Compound; System; Method; Remark; 0 K thermochemical threshold energy [eV]
the gas-phase dissociative electron attachment e⁻ + SiH3(Me-amd) → SiH2(Me-amd)⁻ + H; Me-amd: N,N'-dimethylacetamidinato; B2GP-PLYP-D3(BJ)//ωB97X-D3(BJ); not checked against measurements; 2.37
the gas-phase dissociative electron attachment e⁻ + InMe2(SH) → InMe(SH)⁻ + CH3; -; PBE0-D3(BJ)//ωB97X-D3(BJ); not checked against measurements; 0.76
gas-phase ion-pair formation e⁻ + GaBr3(NCMe) → GaBr2(NCMe)⁺ + Br⁻ + e⁻; NCMe: acetonitrile; PBE0-D3(BJ)//ωB97X-D3(BJ); not checked against measurements; 6.68
gas-phase DEA reaction TaH2F2 + e⁻ → TaH2F + F⁻; -; r²SCAN-D4//ωB97X-D3(BJ); not checked against measurements; 3.42
gas-phase dissociative electron attachment e⁻ + Hf(NH2)(NMe2) → Hf(NH2) + NMe2⁻; -; PBE0-D3(BJ)//ωB97X-D3(BJ); not checked against measurements; 3.45
gas-phase dissociative electron attachment e⁻ + RhCp(CO)(SMe2) → Rh(CO)(SMe2) + Cp⁻; -; PBE0-D3(BJ)//ωB97X-D3(BJ); not checked against measurements; 1.59
gas-phase dissociative ionization e⁻ + Al(iBu) → Al⁺ + iBu + 2 e⁻; -; ωB97M-V//ωB97X-D3(BJ); not checked against measurements; 8.52
the gas-phase dissociative electron attachment e⁻ + BHI2 → BHI + I⁻; -; ωB97M-V//ωB97X-D3(BJ); not checked against measurements; 0.59
gas-phase dissociative electron attachment e⁻ + ZrCl3(dmp) → ZrCl3⁻ + dmp; dmp: 3-dimethylaminopropyl; r²SCAN-D4//ωB97X-D3(BJ); "not checked against measurements; a ground state's spin is unsure"; 2.23
dipolar dissociation (DD) channel e⁻ + SnH2I2 → I⁻ + [SnH2I]⁺ + e⁻ (gas phase); -; CCSD(T)//ωB97X-D3(BJ); not checked against measurements; 7.21
the gas-phase dissociative electron attachment e⁻ + AlH(SiH3) → AlH⁻ + SiH3; -; r²SCAN-D4//ωB97X-D3(BJ); not checked against measurements; 1.30
the gas-phase dissociative electron attachment e⁻ + AsEt → As + C2H5⁻; -; PBE0-D3(BJ)//ωB97X-D3(BJ); not checked against measurements; 2.65
gas-phase dissociative ionization e⁻ + AlMe2Ph → AlMePh⁺ + CH3 + 2 e⁻; -; CCSD(T)//ωB97X-D3(BJ); not checked against measurements; 9.68
the gas-phase dissociative electron attachment e⁻ + InBr3(SMe2) → InBr2(SMe2)⁻ + Br; -; PBE0-D3(BJ)//ωB97X-D3(BJ); not checked against measurements; 0.61
gas-phase dissociative ionization e⁻ + Sn(allyl)Me3 → SnMe3 + allyl⁺ + 2 e⁻; -; r²SCAN-D4//ωB97X-D3(BJ); not checked against measurements; 10.32
gas-phase dissociative electron attachment e⁻ + AlMe2(OCH2CF3) → AlMe2 + OCH2CF3⁻; -; PBE0-D3(BJ)//ωB97X-D3(BJ); not checked against measurements; 2.57
gas-phase dissociative electron attachment e⁻ + C6H5Cl → C6H4Cl (SMILES Clc1[c]cccc1) + H⁻; parent molecule: chlorobenzene; B2GP-PLYP-D3(BJ)//ωB97X-D3(BJ); not checked against measurements; 4.35
gas-phase dissociative ionization e⁻ + CF3NO → CF2NO⁺ (much stretched) + F + 2 e⁻; parent molecule: trifluoronitrosomethane; r²SCAN-D4//ωB97X-D3(BJ); "a ground state's spin is unsure; DFT may falsely share the charge between the ion's pieces"; 13.77
gas-phase negative ion formation via e⁻ + SiHFBr → SiHBr⁻ + F; -; ωB97M-V//ωB97X-D3(BJ); not checked against measurements; 3.75
gas-phase dissociative ionization e⁻ + ZrF4(OMe2) → ZrF4 + Me2O⁺ + 2 e⁻; -; ωB97M-V//ωB97X-D3(BJ); not checked against measurements; 10.61
gas-phase ion-pair formation e⁻ + MgCp(SH) → Mg(SH)⁺ + Cp⁻ + e⁻; -; B2GP-PLYP-D3(BJ)//ωB97X-D3(BJ); not checked against measurements; 9.03
gas-phase dissociative electron attachment e⁻ + RuCpEt → RuCp + C2H5⁻; -; B2GP-PLYP-D3(BJ)//ωB97X-D3(BJ); not checked against measurements; 3.54
gas-phase dissociative electron attachment e⁻ + ZrCp2Me → ZrCpMe + Cp⁻; -; PBE0-D3(BJ)//ωB97X-D3(BJ); not checked against measurements; 2.86
the gas-phase dissociative electron attachment e⁻ + AsFBr → AsF + Br⁻; -; CCSD(T)//ωB97X-D3(BJ); not checked against measurements; -0.63